Computed values

Calculations on C on Mg's site in MgAl2O4 spinel [Fd-3m] (with the pure elements as reservoirs) with rev-vdW-DF2 with HSE06 band edges (remark: not checked against measurements) yield a ΔHf (EF = E_VBM + Eg/2) of 7.51 eV and a ground-state defect charge for EF − EV = Eg/2 of 2 e.

Calculations on Gd at the Zr position (Gd_{Zr}) in HfZrO4 [P2_1] (chemically ordered alloy, elemental reservoirs (Δμi = 0 for all species)) with rev-vdW-DF2 with HSE06 band edges (remark: the guest's 4f shell is frozen; not checked against measurements) yield a ΔHf (EF = E_VBM + Eg/2) of 0.85 eV and a ground-state defect charge for EF − EV = Eg/2 of -1 e.

Calculations on Si at the C position (Si_{C}) in B4C [Cm] (Wyckoff 2a site with 6 B neighbours, mean distance 1.74 Å, chemical potentials set to the elemental phases) with HSE06 (remark: not checked against measurements) yield a ΔHf (EF = E_VBM + Eg/2) of 1.34 eV, a ground-state defect charge for EF − EV = Eg/2 of 0.00 e and a defect formation energy of the 0 charge state for EF at the valence band edge of 1.34 eV.

With HSE06, we obtain for Y at the Zr position (Y_{Zr}) in ZrSiO4 [I4_1/amd] (using elemental reference phases for the atomic chemical potentials) (remark: a lower state may be missing; a hybrid suits this metal reservoir poorly; not checked against measurements) a ΔHf (EF = E_VBM + Eg/2) of 0.34 eV, a ground-state defect charge for EF − EV = Eg/2 of -1 e, a defect formation energy of the +1 charge state for EF at the valence band edge of 2.77 eV and a defect formation energy of the -1 charge state for EF at the valence band edge of 3.57 eV.